pristine W(110), reaction C3H7Si* → C3H7* + Si* at a full inhibitor layer of trichloro(propyl)silane (bound by Si(nPr)Cl3 → SiC3H7* + 3 Cl*; 1.3 per nm²), 1.48 nm² of surface per supercell by r²SCAN+rVV10 => Bader charge on the reacting W atom in the transition state 0.22 e, Bader charge on the reacting Si atom in the transition state -0.03 e, Bader charge on the reacting C atom in the transition state -0.48 e